According to PBEsol, the (10-10) surface of rhombohedral YTaN2 [R-3m] (5.6 Å slab) has a γ_surf of 2.39 J m-2.

According to BEEF-vdW, monoclinic NbVCu4 [C2/m] has a mean atomic volume of 13.4 Å3/atom.

At the r2SCAN level, Ga substituting for Ge in ZrGe [Pnma] (1 in 16) shows a length of lattice vector a of 7.118 Å, a unit-cell parameter b of 3.908 Å, a c lattice constant of 5.411 Å, a ⟨d⟩ from the doped site to its 9 NNs of 2.795 Å and a relative change in mean atomic volume of 0.069 %.

At the r2SCAN level, tetragonal Rb2NaLiTe2 [P-4m2] shows a length of lattice vector a of 5.095 Å and a c lattice constant of 8.144 Å.

According to r2SCAN, Ta substituting for Zr (Ta(Zr)) (14-fold site) in hexagonal Zr6CoGa2 [P-62m] (8.33% Ta substitution) has a density of electronic states g(E) within roughly 0.4 eV on either side of the Fermi level of 0.990 states/eV per atom.

According to r²SCAN+SOC, a neutral C-site vacancy (V(C)) (site 1 of 2) in trigonal TaNb2CN2 [P3m1] (48-atom host supercell, chemical potentials taken from the elemental phases) (remark: doubtful: it includes the strain energy of another functional's geometry) has an E_form of 1.78 eV.

According to PBEsol+DMFT, LTO La2NiO4 has a long-time d-shell moment in the paramagnet (maximum over sites) of 1.837 μ_B and an instantaneous d-shell moment (maximum over sites) of 1.889 μ_B.

According to r²SCAN+D3(BJ), Zn substituting for In (site 1 of 4) in In4Ga4Se7Te [Pm] (1 in 8) has a length of lattice vector a of 6.811 Å, a unit-cell parameter b of 3.932 Å, a c lattice constant of 16.34 Å, a ⟨d⟩ from the doped site to its 4 NNs of 2.485 Å and a relative change in mean atomic volume of -1.759 %.